Q: What does transition-state theory on optB88-vdW//r2SCAN+rVV10 give for MoO2Cl2 adsorbed on a full inhibitor layer of aniline (bound by aniline → C6H6N* + ½ H2; 3.7 per nm²), less one molecule per cell, on Cu(110) (clean surface) (supercell area 1.08 nm², p_gas = 10 Pa) (remark: not checked against measurements; with estimated vibrations)?
A: The log10(θ) at adsorption-desorption equilibrium for the intact molecule, 400 °C, reactions ignored is 0.0.

Q: What does transition-state theory on optB88-vdW//r2SCAN+rVV10 give for the reaction O-H* + SiMe3(NMe2) → O-SiMe3* + HNMe2 (SiMe3(NMe2) = (dimethylamino)trimethylsilane) on aminated m-HfO₂(001) slab carrying bridge-bonded NH₂ (3.8 nm⁻²) and bridge-bonded OH (3.8 nm⁻²) (supercell area 1.06 nm², p_gas = 10 Pa) (remark: r2SCAN+rVV10 missed its lab check on sticking probabilities; an approximate top, which may be no true saddle; the slab has a lower form; with estimated vibrations)?
A: The common logarithm of the forward reaction rate coefficient (per second, from the adsorbed state) at 250 °C is -8.3.

Task: estimate the optB88-vdW//r2SCAN+rVV10 result for bis(ethylcyclopentadienyl)ruthenium adsorbed on a full inhibitor layer of aniline (bound by aniline → C6H6N* + H*; 2.7 per nm²), less one molecule per cell, on bare amorphous Al2O3 (1.11 nm² cell) (remark: not checked against measurements; crowded by its periodic images; one patch of a glass that a learned potential made).
Answer: adsorption energy for molecular (undissociated) adsorption, negative if favorable -1.68 eV

Q: What does transition-state theory on r2SCAN+rVV10 give for the reaction Ru(acac)3 → C15H20O6Ru* + H* (by C-H scission; Ru(acac)3 = tris(acetylacetonato)ruthenium) on Pt(111) (clean surface) (supercell area 1.67 nm², p_gas = 10 Pa) (remark: this method missed its lab check on sticking probabilities; assumes that the H is carried off; its electronic state is in doubt; the adsorbed molecule has a nearly broken bond)?
A: The base-10 logarithm of the per-site net rate in s⁻¹ at 150 °C, assuming no competing reactions is -2.4, the base-10 logarithm of the per-site net rate in s⁻¹ at 250 °C, assuming no competing reactions is 0.3, the base-10 logarithm of the per-site net rate in s⁻¹ at 350 °C, assuming no competing reactions is 2.2 and the base-10 logarithm of the per-site net rate in s⁻¹ at 450 °C, assuming no competing reactions is 3.4.

Task: estimate the r2SCAN+rVV10 result for the reaction Hf(NO3)4 → HfN4O12* (with its ring open) at a full inhibitor layer of acetylacetone (enol) (bound by Hacac → C5H7O2* + ½ H2; 2.5 per nm²), less one molecule per cell, on Ru(0001) (clean surface) (1.57 nm² supercell) (remark: not checked against measurements; other bonds change too; the true top may be higher).
Answer: transition-state energy relative to the separated reactants -5.01 eV

Task: estimate the transition-state theory on HSE06-D3(BJ)//r2SCAN+rVV10 result for the reaction Co(C5H5)* + H2 → CoH* + CpH on methylated amorphous SiO2 (a model of SiOCH), with 2.8 Si-CH3 and 1.4 OH per nm², carrying the product of O-H* + CoCp2 → O-Co(C5H5)* + CpH (supercell area 1.45 nm², p_gas = 10 Pa) (remark: not checked against measurements; a spin crossing wasn't calculated; one patch of a glass that a learned potential made; the precursor's own reaction is doubtful; the slab may have a lower form).
Answer: Arrhenius activation energy for reaction from the adsorbed state (250 °C) 0.89 eV, common logarithm of the forward reaction rate coefficient (per second, from the adsorbed state) at 250 °C 3.5, log10 of the back-reaction rate constant in s⁻¹ at 250 °C 10.3 and log10(r_fwd / s⁻¹) per site at 250 °C, reverse reaction neglected -9.9

Q: What does optB88-vdW//r2SCAN+rVV10 give for the reaction [C6H6N]* + Ru(tmm)(CO)3 → [C6H6N]Ru(tmm)(CO)2* + CO (Ru(tmm)(CO)3 = tricarbonyl(trimethylenemethane)ruthenium) at a full inhibitor layer of aniline (bound by aniline → C6H6N* + H*; 3.6 per nm²) on pristine Si–Co–Si trilayer-terminated CoSi₂(111) (1.10 nm² supercell) (remark: not checked against measurements; from a constrained structure, not a true saddle)?
A: The transition-state energy relative to the separated reactants is 4.46 eV and the activation barrier relative to the adsorbed state is 5.23 eV.

Q: What does RPBE//r2SCAN+rVV10 give for the reaction Co(CO)3(NO) → Co(CO)2(NO)* + CO* on bare Co(0001) (0.84 nm² cell) (remark: r2SCAN+rVV10 missed its lab check on barriers)?
A: The activation barrier relative to the adsorbed state is 0.05 eV and the transition-state energy relative to the separated reactants is -0.56 eV.

Task: estimate the r2SCAN+rVV10 result for the reaction O-H* + Ru(EtCp)2 → O-Ru(EtCp)* + EtCpH (Ru(EtCp)2 = bis(ethylcyclopentadienyl)ruthenium) on disordered RuO₂ layer on Ru(0001), with 3.8 OH per nm² (a model of ruthenium's native oxide) (1.57 nm² supercell) (remark: one patch of a glass that a learned potential made).
Answer: Bader atomic charge of the O atom taking part in the reaction, at the transition state -1.01 e, Bader atomic charge of the H atom taking part in the reaction, at the transition state 0.38 e and Bader atomic charge of the Ru atom taking part in the reaction, at the transition state 0.83 e

Q: What does HSE06-D3(BJ)//r2SCAN+rVV10 give for the reaction C2H5O* + H2 → EtOH + H* at a full inhibitor layer of ethanol (bound by EtOH + OH* → C2H5O* + H2O; 5.7 per nm²) on model of the native oxide film on cobalt, wurtzite CoO(0001) with bridging OH at a surface density of 5.7 nm⁻² (1.40 nm² supercell) (remark: r2SCAN+rVV10 missed its lab check on layers' densities and losses; includes a rearrangement of the surface; the reference surface relaxed to a lower form)?
A: The activation barrier relative to the adsorbed state is 0.68 eV.

Q: What does ωB97M-V//r2SCAN+rVV10 give for the reaction O-H* + Ru(tmm)(CO)3 → O-Ru(CO)3(tmm·H)* (Ru(tmm)(CO)3 = tricarbonyl(trimethylenemethane)ruthenium) on OH-terminated hexagonal La₂O₃(0001) at a coverage of 10.0 OH nm⁻² (1.20 nm² supercell) (remark: r2SCAN+rVV10 missed its lab check on barriers; the saddle may be that of another motion; the slab has a lower form; the surface has many forms, and lower ones may exist)?
A: The transition-state energy relative to the separated reactants is 0.47 eV.

Task: estimate the transition-state theory on r2SCAN+rVV10 result for the reaction Mo(cht)(CO)3 → Mo(cht)(CO)2* + CO* (Mo(cht)(CO)3 = tricarbonyl(cycloheptatriene)molybdenum) at a full inhibitor layer of pyridine (bound by pyridine → C5H4N* + ½ H2; 4.5 per nm²) on bare TiN(100) surface (supercell area 1.78 nm², p_gas = 10 Pa) (remark: not checked against measurements; from a constrained structure, not a true saddle; its electronic state is in doubt; the final products' energy is unknown; with estimated vibrations).
Answer: base-10 logarithm of the per-site net rate in s⁻¹ at 150 °C, assuming no competing reactions -75.0, base-10 logarithm of the per-site net rate in s⁻¹ at 250 °C, assuming no competing reactions -61.3 and base-10 logarithm of the per-site net rate in s⁻¹ at 350 °C, assuming no competing reactions -51.9

Task: estimate the transition-state theory on optB88-vdW//r2SCAN+rVV10 result for bis(ethylcyclopentadienyl)ruthenium adsorbed on a full inhibitor layer of bis(dimethylamino)dimethylsilane (bound by SiMe2(NMe2)2 + H* → SiC4H12N* + C2H7N; 2.0 per nm²), less one molecule per cell, on a-MoO₃ with 4.1 OH/nm² (Mo native oxide model) (supercell area 1.46 nm², p_gas = 10 Pa) (remark: not checked against measurements; one patch of a glass that a learned potential made; the adsorbed precursor is ionized, so this holds only at about one per cell; with estimated vibrations).
Answer: log10(θ) at adsorption-desorption equilibrium for the intact molecule, 250 °C, reactions ignored -2.6

Q: What does r2SCAN+rVV10 give for the reaction Si-H* + Hf(NEtMe)4 → Si-Hf(NEtMe)3* + HNEtMe (Hf(NEtMe)4 = tetrakis(ethylmethylamido)hafnium) on H–Si(110) (every top-layer Si singly H-terminated) (1.25 nm² supercell) (remark: this method missed its lab check on barriers; a higher saddle may lie on the way)?
A: The transition-state energy relative to the separated reactants is 0.00 eV.

Task: estimate the transition-state theory on rev-vdW-DF2//r2SCAN+rVV10 result for H2 adsorbed on AlN(0001), with NH2 on three in four of the top Al atoms and NH3 on the rest, carrying the product of RuCpEt(CO)2 → Ru(C5H5)Et(CO)* + CO (1.00 nm² cell) (remark: not checked against measurements; the polar slab has an unscreened field; the precursor's own reaction is doubtful).
Answer: Arrhenius E_des for intact molecular desorption at 250 °C 0.01 eV, log10 of the molecular desorption rate constant in s⁻¹ at 150 °C 12.2, log10 of the molecular desorption rate constant in s⁻¹ at 250 °C 12.2, log10 of the molecular desorption rate constant in s⁻¹ at 350 °C 12.2 and log10 of the molecular desorption rate constant in s⁻¹ at 450 °C 12.2

Q: What does transition-state theory on r2SCAN+rVV10 give for tetrakis(ethylmethylamido)hafnium adsorbed on bare TiC(100) surface (supercell area 1.21 nm², p_gas = 10 Pa) (remark: not checked against measurements; crowded by its periodic images)?
A: The log10(θ) at adsorption-desorption equilibrium for the intact molecule, 250 °C, reactions ignored is 0.0.